Simulation summary

formula & space group & case & theory & remark & result \\
\hline
Ti$_{2}$VMoN$_{2}$ & Imm2 & - & r2SCAN meta-GGA & - & density of electronic states g(E) within roughly 0.2 eV on either side of the Fermi level 0.655 states/eV per atom \\
V3InC2 & P63/mmc & - & r2SCAN+rVV10 & - & enthalpy of formation -0.6 eV per atom \\
SnGeSi & Imm2 & - & GGA-PBEsol & without LO-TO splitting & maximum zone-center phonon frequency (no LO-TO splitting) 416 cm-1 \\
Hf$_{2}$InN & P6$_{3}$/mmc & +2% biaxial strain in the (11-20) plane & GGA-PBEsol & without LO-TO splitting & maximum zone-center phonon frequency (no LO-TO splitting) 543 cm-1 \\